Crystal & Symmetry & System & Method & Result \\
\hline
rhombohedral V$_{4}$WC$_{4}$O & R-3m & - & DFT-PBEsol & bulk elastic modulus 306 GPa \\
trigonal In$_{4}$Al$_{2}$P$_{3}$As$_{3}$ & P3m1 & - & PET-OMAD-S (machine-learned potential) & lowest zone-centre optic mode frequency (negative when imaginary) 30.32 cm-1 \\
LiNa2F4 & Fd-3m & - & SevenNet-l3i5 (machine-learned potential) & longitudinal wave velocity of the polycrystalline aggregate 4.376 km/s; transverse wave speed c$_{T}$ in a polycrystalline solid 1.690 km/s; θ$_{D}$ from elastic constants 239.8 K \\
tetragonal AgAl$_{6}$Sn & P4/mmm & on the lattice of AgGa6Sn & DFT-r2SCAN & nearest-neighbor distance averaged over all atoms 2.928 Å; avg. NN distance at the Al site (12 neighbors) 3.000 Å \\